First-principles data

Task: estimate the PBEsol result for a neutral N vacancy (site 7 of 8) in Ge5SiN8 in Pm (28-atom cell, from the pure elements).
Answer: E_f 2.55 eV

Task: estimate the r²SCAN result for a neutral Li interstitial in Hf2Zr2SnS10 in P-3m1 (supercell size: 45 atoms, reference: pure elements) (remark: doubtful: it includes the strain energy of another functional's geometry).
Answer: E_f -1.54 eV

Task: estimate the r²SCAN result for a neutral vacant Mg site in chalcopyrite MgSiAs2 (supercell size: 32 atoms, reference: pure elements).
Answer: E_f 3.59 eV

Task: estimate the optB88-vdW result for a neutral Se vacancy in PdSe2 in Pa-3 (24-atom cell, Pd-rich) (remark: doubtful: it includes the strain energy of another functional's geometry).
Answer: E_f 0.36 eV

Q: What does PBE+D3(BJ) give for a neutral vacant Ga site in InGaN2 in R3m (supercell size: 28 atoms, reference: pure elements) (remark: doubtful: it includes the strain energy of another functional's geometry)?
A: The E_f is 7.08 eV.

Q: What does PBEsol give for a neutral vacant N site (site 1 of 2) in beta-Si3N4 (28-atom host supercell, N-rich regime)?
A: The E_f is 5.55 eV.

Q: What does PET-MAD-S 1.6 (machine-learned potential) give for a neutral H interstitial in SnSi7 in R3m (32-atom host supercell, Sn-rich regime)?
A: The E_f is 1.28 eV.

Task: estimate the PBEsol result for a neutral Ti-on-W antisite in WTiC2 in P-6m2 (32-atom cell, from the pure elements) (remark: doubtful).
Answer: E_f -1.19 eV

Task: estimate the PBEsol result for a neutral Ga-on-As antisite defect (next to 4 Ga) in Ga4AlAs5 in Imm2 (supercell size: 30 atoms, reference: pure elements) (remark: doubtful).
Answer: E_f 1.97 eV

Task: estimate the RPBE+D3 result for a neutral vacant Al site (site 2 of 3) in InAl3N4 in Cm (supercell size: 32 atoms, reference: pure elements) (remark: doubtful: it includes the strain energy of another functional's geometry).
Answer: E_f 8.60 eV

Task: estimate the PBEsol result for a neutral Zr-on-W antisite defect in ZrWC2 in R-3m (supercell size: 28 atoms, reference: pure elements).
Answer: E_f -1.62 eV

Q: What does r²SCAN give for the neutral Ag self-interstitial in rock-salt AgCl in Fm-3m (32-atom host supercell, Ag-rich regime) (remark: doubtful: it includes the strain energy of another functional's geometry)?
A: The E_f is 2.28 eV.

Q: What does LDA give for a neutral Cr-on-B antisite defect in orthorhombic CrB (24-atom host supercell, Cr-rich regime) (remark: doubtful: it includes the strain energy of another functional's geometry)?
A: The E_f is 2.99 eV.

Task: estimate the MACE-MPA-0 (machine-learned potential) result for a neutral vacant O site (next to 1 Cd and 3 Ga) in MgCdGa4O8 in F-43m (supercell size: 28 atoms, reference: pure elements).
Answer: E_f 4.25 eV

Q: What does PBE give for a neutral vacant Ta site in TiTaNbC3 in I4mm (supercell size: 30 atoms, reference: pure elements) (remark: doubtful: it includes the strain energy of another functional's geometry)?
A: The E_f is 5.38 eV.

Task: estimate the PBEsol result for a neutral Kr interstitial in GeSi5N8 in Pm (supercell size: 28 atoms, reference: pure elements).
Answer: E_f 4.18 eV